DFT results

HSE06 run on Sb4O7 in P-1 finished: Debye temperature derived from elastic moduli = 332.6 K
PBEsol run on AlIn3P2Sb2 in Pmm2 finished: Debye temperature derived from elastic moduli = 251.5 K
BLYP run on ZnSrC2O6 in R-3 finished: Debye temperature derived from elastic moduli = 378.9 K
r2SCAN run on KNaS2O5 in P21/m finished: Debye temperature derived from elastic moduli = 180.6 K
PBEsol run on Pt2BaP4 in Immm finished: Debye temperature derived from elastic moduli = 290.7 K
PBEsol run on Sr2CaSb2 in P-3m1 finished: Debye temperature derived from elastic moduli = 186.2 K
BEEF-vdW run on IrLiTe2 in R-3m finished: Debye temperature derived from elastic moduli = 187.2 K
r2SCAN run on Sc2InYN4 in P2/m finished: Debye temperature derived from elastic moduli = 667.8 K
HISS+SOC run on InCu2LaO4 in P-3m1 finished: Debye temperature derived from elastic moduli = 293.6 K
HSE06 run on InAuNi in Imma finished: Debye temperature derived from elastic moduli = 253.8 K
PBEsol run on AlInSc2N4 in R3m finished: Debye temperature derived from elastic moduli = 738.4 K
PBEsol run on Li2BeS2 in Ibam finished: Debye temperature derived from elastic moduli = 483.2 K